DFT results

The (100) face of tetragonal MoTa6W (No. 139) (6.9-Å-thick slab) was studied in DFT-PBEsol, where its density of electronic states g(E) within roughly 0.2 eV on either side of the Fermi level equals 1.178 states/eV per atom.
Within DFT-PBEsol, the (100) face of tetragonal AlFe3 (No. 139) (8.0-Å-thick slab) is found to have a density of electronic states g(E) within roughly 0.2 eV on either side of the Fermi level of 1.017 states/eV per atom, a spin polarisation in the vicinity of the Fermi level of -36.93 % and a maximum atom-resolved spin moment of 2.412 Bohr magnetons.
Within DFT-PBEsol, Ba3Ga2 (C2/c) is found to have a density of electronic states g(E) within roughly 0.2 eV on either side of the Fermi level of 0.673 states/eV per atom, a G_VRH of 8.83 GPa, an aggregate Young's modulus Y (VRH) of 23.48 GPa, a polycrystalline Poisson's ratio ν (Hill average) of 0.330, a longitudinal wave speed c_L in a polycrystal of 2.570 km/s and a polycrystalline transverse sound velocity of 1.294 km/s.
The (100) surface of Pd2Cu2InSn (I4mm) (7.5 Å film) was studied in DFT-r2SCAN, where its density of electronic states g(E) within roughly 0.2 eV on either side of the Fermi level equals 0.405 states/eV per atom.
Within DFT-PBEsol, the (10-10) face of trigonal In2Sn7 (No. 162) (9.8-Å-thick slab) is found to have a density of electronic states g(E) within roughly 0.2 eV on either side of the Fermi level of 0.463 states/eV per atom.
Within DFT-HSE06, the (001) face of tetragonal La4OZn2 (No. 139) (14.6-Å-thick slab) is found to have a density of electronic states g(E) within roughly 0.2 eV on either side of the Fermi level of 0.660 states/eV per atom.
Within DFT-HSE06, the (001) face of orthorhombic In6Rh5 (No. 71) (20.3-Å-thick slab) is found to have a density of electronic states g(E) within roughly 0.2 eV on either side of the Fermi level of 0.324 states/eV per atom.
Within DFT-HSE06, BaZnSn2 (Cmcm) is found to have a density of electronic states g(E) within roughly 0.2 eV on either side of the Fermi level of 0.244 states/eV per atom.